First-principles data

HfCoSi(110) surface [#216], 8.2 Å film | PBE | specific surface energy: 1.69 J/m^2
ThB12(001) surface [#225], 11.3 Å film | r2SCAN+SOC (remark: doubtful: it includes the strain energy of another functional's geometry) | specific surface energy: 3.62 J/m^2
TiO2(B) [#12], (100) face, 11.5 Å film | r2SCAN | specific surface energy: 0.88 J/m^2; vs lab value: TiO2 (rutile, P42/mnm): mean surface energy 2.2 J/m² (anhydrous surface)
In2CO(11-20) surface [#187], 5.8 Å film | PET-OMAD-S (machine-learned potential) | specific surface energy: 0.88 J/m^2
CuPt-ordered Ga0.5Al0.5As(11-20) surface, 4.0 Å film | PBE (remark: doubtful: it includes the strain energy of another functional's geometry) | specific surface energy: 0.51 J/m^2
guanajuatite (Bi2Se3), (100) face, 17.5 Å film | r2SCAN (remark: doubtful: it includes the strain energy of another functional's geometry) | specific surface energy: 0.12 J/m^2
PtPdSi(110) surface [#216], 6.1 Å film | PBE | specific surface energy: 1.20 J/m^2
HfCoNiSi2(100) surface [#119], 3.7 Å film | PBE | specific surface energy: 2.08 J/m^2
SrHfO3 [Pnma], (001) surface, 5.7 Å film | PBE (remark: doubtful: it includes the strain energy of another functional's geometry) | specific surface energy: 1.13 J/m^2
NbAs2(010) surface [#12], 5.1 Å film | PBE | specific surface energy: 1.58 J/m^2
InGaSbAs(11-20) surface [#156], 6.6 Å film | PBEsol (remark: doubtful: it includes the strain energy of another functional's geometry) | specific surface energy: 0.50 J/m^2
AuCuSn2(11-20) surface [#164], 8.6 Å film | PET-MAD-S 1.6 (machine-learned potential) | specific surface energy: 0.85 J/m^2
rock-salt CsF [Fm-3m], (110) surface, 12.6 Å film | PBEsol | specific surface energy: 0.26 J/m^2
full-Heusler MnRh2Sn(110) surface, 6.6 Å film | r2SCAN (remark: doubtful: it includes the strain energy of another functional's geometry) | specific surface energy: 1.56 J/m^2
In2PSb [R3m], (11-20) surface, 8.9 Å film | LDA | specific surface energy: 0.56 J/m^2
Ag(001) surface [#225], 10.3 Å film | revPBE | specific surface energy: 0.65 J/m^2; vs lab value: Ag (Fm-3m): mean surface energy 1.14 J/m² (crystal-vapour)
Cu2InAlO4(010) surface [#12], 6.0 Å film | SevenNet-l3i5+D3(BJ) (machine-learned potential) | specific surface energy: 1.04 J/m^2
PdP2(001) surface [#15], 9.9 Å film | PBE (remark: doubtful: it includes the strain energy of another functional's geometry) | specific surface energy: 1.42 J/m^2
PtNiSi2(100) surface [#31], 3.5 Å film | LDA | specific surface energy: 1.74 J/m^2
Ti2Mo2CN(100) surface [#119], 6.3 Å film | LDA (remark: doubtful: it includes the strain energy of another functional's geometry) | specific surface energy: 2.49 J/m^2
Cs3HF2 [Immm], (001) surface, 12.8 Å film | PBEsol | specific surface energy: 0.26 J/m^2
Al2Cu(110) surface [#47], 4.3 Å film | EAM (force field) | specific surface energy: 1.16 J/m^2
ordered NiGe0.5Si0.5(100) surface [#4], 4.7 Å film | r2SCAN+rVV10 (remark: doubtful: it includes the strain energy of another functional's geometry) | specific surface energy: 1.04 J/m^2
Au3CuIn2(110) surface [#99], 7.5 Å film | PBEsol | specific surface energy: 0.61 J/m^2
HfO2 [P42/nmc], (100) surface, 3.6 Å film | revPBE (remark: doubtful: it includes the strain energy of another functional's geometry) | specific surface energy: 0.77 J/m^2
L12 YIn3(111) surface, 5.3 Å film | LDA (remark: doubtful: it includes the strain energy of another functional's geometry) | specific surface energy: 0.94 J/m^2
MnPdTe2(11-20) surface [#164], 8.3 Å film | PBEsol | specific surface energy: 0.54 J/m^2
LaH3 [Fm-3m], (110) surface, 11.7 Å film | r2SCAN | specific surface energy: 0.76 J/m^2
wurtzite InN(11-20) surface, 8.8 Å film | LAK (remark: doubtful: it includes the strain energy of another functional's geometry) | specific surface energy: 1.55 J/m^2
gray As [R-3m], (11-20) surface, 17.1 Å film | PBE | specific surface energy: 0.68 J/m^2
H4NF(10-10) surface [#186], 7.5 Å film | PBEsol (remark: doubtful: it includes the strain energy of another functional's geometry) | specific surface energy: 0.21 J/m^2
ordered PtGe0.5Si0.5(010) surface [#11], 7.3 Å film | PBE (remark: doubtful: it includes the strain energy of another functional's geometry) | specific surface energy: 1.23 J/m^2